DFT results

Crystal  Space group  System  Functional  Remark  Vacuum work function [eV]
TaCo4Ga3(100) surface  I4/mmm, #139  8.2 Å film  DFT-HSE06  doubtful  4.50